crystal; symmetry; system; method; remark; result
the gas-phase oxidative addition Ir(acac)(cod) + HCl → IrH(acac)(cod)Cl; -; acac: acetylacetonate, cod: 1,5-cyclooctadiene; ωB97M-V//ωB97X-D3(BJ); this method missed its lab check on activation energies; activation enthalpy at 298 K relative to the separated reactants on the singlet surface 34.0 kJ/mol
dissociation of adsorbed SiFN(CH3)2 into SiN(CH3)2* and F* on Si-terminated CoSi2(111); -; -; optB88-vdW//rev-vdW-DF2; not checked against measurements; energy of reaction with all species adsorbed separately 0.51 eV
the gas-phase dissociative electron attachment e⁻ + HNCO → CO + NH⁻; -; parent molecule: isocyanic acid; B2GP-PLYP-D3(BJ)//ωB97X-D3(BJ); not checked against measurements; thermodynamic energy threshold E_thr at 0 K 3.55 eV
bare Mo(110) slab; -; "C atom (in C2H5; bonded to 3 H and C, and to Mo of the surface; one of 2 alike) of the adsorbed product of the step ZnEt* → Zn* + Et* (earlier: ZnEt2 dissociates at its bond to Et), adsorbed at a surface density of 0.89 × 10¹⁴ per cm²"; PBEsol ΔSCF on r²SCAN+rVV10 geometries; "its lab check passed, but had no case like this; the product may have lower forms"; C 1s binding energy (referenced to the Fermi level, calibrated to one measured line) 285.10 eV
gas-phase reaction CH3CH(OH)CH2NCH2 → CH3CHOH + CH2NCH2; -; -; a collision-limit estimate on r²SCAN-D4//PBE0-D3(BJ) with Lindemann falloff; not checked against measurements; log10 of the upper limit to the rate constant in s⁻¹ at 300 °C in 100 Pa of N2 -4.6
CCHCHC(ads) on I-precovered Rh(111) with an I areal density of 3.0 × 10^14 cm⁻²; -; simulation cell of 1.01 nm² in the surface plane; r²SCAN+rVV10//rev-vdW-DF2; "the same calculation in rev-vdW-DF2 missed its lab check on clean surfaces; the slab's lower magnetic state isn't used"; "E_f (vs. CH4(g), H2(g)) 4.54 eV; adsorption energy difference from the bare surface (positive if weaker) 0.20 eV"
amorphous In-Ga-O with In:Ga = 3:1; -; 54 In atoms, quenched structure 1, no defects; LAK on r²SCAN geometries; "such values missed their lab check, which had only other elements; a learned potential made the glass"; "all-site mean magnitude of C_Q (e²qQ/h) for ¹¹⁵In 196 MHz; average absolute nuclear quadrupole coupling constant (C_Q) of ¹¹⁵In for the 20 sites with 5-fold oxygen coordination 187 MHz; average absolute nuclear quadrupole coupling constant (C_Q) of ¹¹⁵In for the 31 sites with 6-fold oxygen coordination 202 MHz"
gaseous CS⁻; -; doublet, anion of: carbon monosulfide; ωB97X-D3(BJ); -; C–S separation 1.615 Å
a-HfO2 (6.7 OH/nm²); -; "reaction O-H* + HfCp2Cl2 → O-Hf(C5H5)2Cl* + HCl (HfCp2Cl2 = dichlorobis(cyclopentadienyl)hafnium) at a full inhibitor layer of acetylacetone (enol) (bound by Hacac + OH* → C5H7O2* + H2O; 3.3 per nm²), 1.19 nm² supercell, gas pressure 10 Pa"; transition-state theory on r²SCAN+rVV10; "not checked against measurements; from a constrained structure, not a true saddle; one patch of a glass that a learned potential made; the final products' energy is unknown; with estimated vibrations"; "log10 of the site-normalized net reaction rate in s⁻¹ at 150 °C, with competing channels neglected -34.5; log10 of the site-normalized net reaction rate in s⁻¹ at 250 °C, with competing channels neglected -28.0; log10 of the site-normalized net reaction rate in s⁻¹ at 350 °C, with competing channels neglected -23.5"
wurtzite ZnO; P63mc; H on O's site, charge +1, no free-carrier scattering, 1e20 defects/cm³, averaged over directions; r²SCAN + T-matrix and Boltzmann transport; "this method missed its lab check on dopants that give free carriers; the defect's scattering is probably a little low; rough, as an atom is too loosely held to be harmonic"; "suppression of the phonon thermal conductivity at room temperature 45 %; 1/κ_defective − 1/κ_pristine at room temperature 17 m K/kW"
glassy InGaZnO4; -; O atom (bonded to 1 In, 1 Ga and 1 Zn at 1.80 to 2.10 Å), quenched structure 8, no defects; LAK on r²SCAN geometries; "such values missed their lab check; a learned potential made the glass"; electric quadrupole coupling constant C_Q of the O-17 nucleus 4.96 MHz
wurtzite GaN; P6_3mc; complex formed by a Ge-for-Ga substitution and the Ga vacancy (GeGa–VGa), ground-state structure at each charge state q; DFT-r2SCAN; not checked against measurements; "trap level E_t − E_v (2-/1-) 1.42 eV; dε(-1/-2)/dP, referenced to the VBM 5 meV/GPa; rate of change with pressure of E_C − E_T for the (-1/-2) level 31 meV/GPa"
a regular Si-O bond near the interface of amorphous SiO2 on amorphous InGaZnO4; -; 0.4 Å into the amorphous InGaZnO4 from interface 1, total charge 0, reaction: among the atoms of Si-O + a free H atom, a step that breaks In-O, In-O and Zn-O and forms In-O, Zn-O, Zn-O and O-H; LC-ωPBE; "one path at one site in one model; a more direct path may be much lower; not checked against measurements"; energy of the transition state relative to the neutral site alone and a free H atom 0.80 eV
a Si vacancy near the interface of pseudomorphic Si0.75Ge0.25 on Si(001); -; 4.8 Å into the Si from interface 1, at a site bonded to 4 Si; DFT-HSE06; one site in one model; "net spin magnetic moment in charge state -1 1 Bohr magnetons; d(Si–Si), shortest across the vacancy in the -1 charge state 2.75 Å; maximum on-site spin moment from Hirshfeld partitioning, on Si, charge state -1 0.25 Bohr magnetons"
crystalline GeCl4; -; molecular solid crystallizing in P21/c, primitive cell containing 4 formula units; rev-vdW-DF2; this method missed its lab check on differences between like compounds; ZPE correction to the sublimation energy -1.7 kJ/mol
the reaction CH3N(C)CHCN(CH2)CH3* → CH3N(C)CHCN(CH)CH3* + H* on Co(0001); -; -; harmonic transition-state theory on optB88-vdW//rev-vdW-DF2; the same calculation in rev-vdW-DF2 missed its lab check on barriers; "lg(k_fwd/s⁻¹) at 200 °C 9.0; lg(k_fwd/s⁻¹) at 300 °C 9.8; lg(k_fwd/s⁻¹) at 400 °C 10.3; log₁₀(k_−1/s⁻¹), reverse step, per site with θ = 1 for each reacting adsorbate, T = 300 °C 7.2"
amorphous In-Ga-Zn-O (In:Ga:Zn = 5:1:6); -; "O atom (neighbours Ga at 1.87 Å (which has 3 O), In at 2.23 Å (5 O), In at 2.29 Å (6 O), In at 2.32 Å (6 O); 2.68 Å from the defect) at an O vacancy (charge +1; the missing O was bonded to 2 In, 1 Ga and 1 Zn; nearest metals Ga at 1.8 Å, In at 2.0 Å, Zn at 2.4 Å, In at 2.7 Å and In at 3.6 Å)"; DFT-r2SCAN; "a learned potential made the glass; this form is never the stable one in HSE06"; "s contribution to the local spin moment in the PAW sphere 0.005 electrons; p-orbital spin population in the atom's PAW sphere 0.067 electrons"
the product complex of the gas-phase ligand exchange MoO2I2 + Al(CH3)3 → MoO2(CH3)I + Al(CH3)2I; -; singlet; ωB97X-D3(BJ); -; "molybdenum–iodine distance for the bond that the reaction cleaves 2.80 Å; molybdenum-iodine bond order from Mayer analysis for the bond that the reaction breaks 0.83; aluminum–carbon distance for the bond that the reaction cleaves 4.45 Å; aluminum-carbon bond order from Mayer analysis for the bond that the reaction breaks 0.00; Mo–C distance (bond formed in the reaction) 2.11 Å; MBO(Mo–C) for the bond formed during the reaction 1.11"
S substituting for Si at the coincidence interface of B20 CoSi(001) with O-terminated α-quartz SiO2(0001); -; substituting for Si 1.0 Å from the interface plane, one solute atom per 1.54 nm², matched at 8:7 surface cells, rotated by 0°, SiO2 strained by 2.9% and 1.8%; DFT-r2SCAN; "not checked against measurements; an idealized interface, with no sites tried inside the SiO2; the partner has distorted; the host has moments that may be an artifact; the interface was relaxed in a higher electronic state"; E_seg relative to a substitutional site in bulk CoSi (negative if bound) -1.82 eV
W(110) (clean surface); -; "reaction [C4H9N]H* + HfCl4 → [C4H9N]HfCl3* + HCl at a full inhibitor layer of butylamine (bound by BuNH2 → C4H10N* + ½ H2; 6.1 per nm²), less one molecule per cell,, lateral cell area: 1.48 nm²"; r²SCAN+rVV10; "not checked against measurements; the separated products may be too high"; reaction energy including product desorption, relative to the separated reactants 1.26 eV
amorphous Ga-Zn-O with Ga:Zn = 5:1; -; "Ga atom (neighbours O at 1.82, 1.86, 1.87 and 1.95 Å; nearest metal Ga at 2.98 Å; 4.5 Å from the defect) at an O vacancy holding one H (charge 0; as H on metal; the missing O was bonded to 3 Ga; nearest metals Ga at 1.5 Å, Ga at 1.8 Å, Ga at 2.1 Å, Ga at 3.2 Å and Ga at 3.7 Å)"; HSE06 on r²SCAN geometries; "not checked against measurements; a learned potential made the glass; this method's Ga and In couplings were 30 to 70% too small in two measured radicals; the isotropic part lacks core polarization; this form is never the stable one in HSE06"; "⁶⁹Ga isotropic hyperfine coupling constant 53.5 MHz; ⁶⁹Ga principal hyperfine coupling (smallest in magnitude) 50.9 MHz; ⁶⁹Ga hyperfine coupling A_yy (intermediate-magnitude principal value) 51.5 MHz; ⁶⁹Ga hyperfine principal value (largest in magnitude) 58.0 MHz"
interstitial oxygen in amorphous indium gallium zinc oxide (In:Ga:Zn = 3:2:1); -; site forming a peroxide O–O dimer in charge state 0, first O bound to In (2.10, 2.12 Å), second to Zn (2.18 Å) and In (2.21 Å), Fermi energy at the conduction band edge, with respect to ½O2; DD-PBE0; "a learned potential made the glass; not checked against measurements, and a related check on crystals missed; a single hole may be bound too weakly; one site in one model; a lower form of another sort isn't counted"; E^f (q = -1) 0.06 eV
ferroelectric LiTaO3; -; interstitial H atom (H(i)), chemical potentials referenced to the elemental phases; DFT-HSE06; "a lower state may be missing; not checked against measurements"; "formation energy (E_F = E_g/2) -0.64 eV; thermodynamically stable charge state at E_F = E_VBM + E_g/2 1 e; formation energy at the VBM for charge state +1 -3.38 eV; formation energy at the VBM for charge state -1 6.04 eV"
formation of the V(SH)3⁺/SH⁻ ion pair in electron collisions with free V(SH)4 molecules; -; -; PBE0-D3(BJ)//ωB97X-D3(BJ); not checked against measurements; thermodynamic energy threshold E_thr at 0 K 8.63 eV